| Compound | Symmetry | Case | Method | Result |
|---|---|---|---|---|
| tetragonal Ti5Cu4Al | P4/mmm, #123 | cell parameters taken from Ti5Ru4Al | PBEsol | theoretical E_gap 0.00 eV |
| PdAuSb2 | P-3m1 | at 2 GPa | WC | Debye temperature derived from elastic moduli 169.2 K |